Computed values

Bi1 Cl2 La1 O2 (space group P4mm) by r²SCAN → volume 19.2 Å³ per atom
Ti2Cr (space group Cmcm), -1% biaxial strain in the (001) plane by SevenNet-l3i5 (machine-learned potential) → volume 14.8 Å³ per atom